Calculated properties

Within DD-r²SCAN, interstitial Ru in monoclinic HfO2 (P21/c) (in its lowest form at each charge) (remark: the spin is unsure; the supercell may bias an open shell's anisotropy; not checked against measurements) is found to have a lowest eigenvalue of the elastic dipole tensor in charge state +2, with the Fermi level at the VBM (positive for lattice expansion) of 4.2 eV, a middle principal elastic dipole moment at charge +2, Fermi level at VBM (sign convention: positive expands the crystal) of 13.8 eV and a P_max(q = +2, EF = E_VBM), largest eigenvalue of the elastic dipole tensor (positive = expansion) of 19.3 eV.
Within DFT-HSE06, an As substitutional paired with a C substitutional in Si (global-minimum configuration found for each charge state) (remark: the pair may not be bound) is found to have a lowest principal elastic dipole moment at charge 0 (positive sign: defect expands the lattice) of -15.1 eV, a P2 (q = 0), elastic dipole tensor eigenvalue with P1 ≤ P2 ≤ P3 (positive for expansion) of -15.1 eV and a highest principal component of the elastic dipole tensor, P_max (charge state 0, positive for expansion of the host) of 0.5 eV.